{"formula": "Mo replacing Al near the interface of amorphous Al₂O₃ on a single MoS₂ layer", "case": "4-coordinated site (all O) in amorphous Al₂O₃, 2.9 Å away from interface 1", "xc": "TASK", "remark": "one site in one model; not converged with the cell's size; the same calculation in HSE06 missed its lab check", "trap energy above the valence band of 1L MoS₂, +2/+1 transition [eV]": 1.40}